Simulation summary

Q: What does r2SCAN+rVV10 give for AlSe (P63/mmc) (at 600 K)?
A: The median group velocity vg of the heat carriers in the most thermally resistive direction is 1.4 km s⁻¹ and the median phonon lifetime (heat-carrying modes, minimum-κ direction) is 26 ps.

Task: estimate the DFT-r2SCAN result for Sr2WO5 (C2/c).
Answer: NN W–O separation 1.89 Å and NN Sr–O separation 2.44 Å